Sr4Si3GeF4 [Pm, #6] | DFT-LDA (remark: doubtful: it includes the strain energy of another functional's geometry) | energy of mixing from SrGeF and SrSiF in the R-3m structure 1.658 meV/atom